First-principles data

alpha-Ti (P63/mmc); revPBE (remark: doubtful); mean Fermi speed: 2.506 10⁵ m/s
GeSi7C8 (No. 156); GLLB-SC; hole effective mass m_h* harmonically averaged over directions: 0.712 m_0
Bi2S3, 2D slab, under an in-plane biaxial strain of +2%; GLLB-SC; calculated lowest direct band-gap energy E_dir: 2.437 eV
HfTiV2O8 (No. 35); PET-OMat-S (machine-learned potential); V/N: 11.0 Å^3/atom
Ba2AlTaO6 (No. 225), starting from the Fm-3m structure; r²SCAN+D3(BJ); polycrystalline Poisson's ratio ν (Hill average): 0.250; speed of sound (longitudinal, polycrystalline): 6.550 km/s; transverse sound velocity v_t of the polycrystalline aggregate: 3.782 km/s; elastic Debye temperature θ_D: 537.7 K
PdGe (No. 194); MS2 (remark: doubtful); mean Fermi speed: 6.983 10⁵ m/s
GaScAl2O6 (R3); MACE-MPA-0 (machine-learned potential); V/N: 9.8 Å^3/atom
Ruddlesden–Popper Ba3Zr2O7; LAK (remark: doubtful: it includes the strain energy of another functional's geometry); E_f: -3.49 eV atom⁻¹